Computed values

1. hexagonal TaMoP2Cl2 (space group P-6m2), at 4 GPa: LDA (VWN) DOS within ~0.2 eV of E_F 0.618 states/eV per atom
2. trigonal ZrSi3C2Ge2 (space group P3m1): DFT (LDA) DOS within ~0.2 eV of E_F 0.373 states/eV per atom
3. cubic Mg4PbSiO8 (space group F-43m), +3% biaxial strain in the (111) plane: DFT-PBE calculated direct band gap 1.487 eV
4. tetragonal Pb2SSe (space group P4/mmm): LAK ΔE relative to Pmmm 3.74 meV atom⁻¹
5. InGaPSb (space group P3m1), on the lattice of InGaAsSb: PET-OMat-S (machine-learned potential) (remark: without LO-TO splitting) maximum zone-center phonon frequency (no LO-TO splitting) 273 cm⁻¹
6. tetragonal MnCoNiAl (space group P4mm), +1.5% shear strain between [110] and [001]: RPBE DOS within ~0.2 eV of E_F 0.458 states/eV per atom, spin polarization near the Fermi level 28.36 %, highest spin magnetic moment among all atomic sites 3.090 Bohr magnetons
7. Ta3Te4 (space group P63/m): MACE-MPA-0 (machine-learned potential) softest optical mode frequency at q = 0 (negative if unstable) 39.56 cm⁻¹
8. trigonal Fe3CoPt2 (space group P3m1): DFT-PBEsol (remark: doubtful: the run may have ended in a false, metastable or unconverged electronic or spin state) total magnetic moment per atom 1.3 Bohr magnetons per atom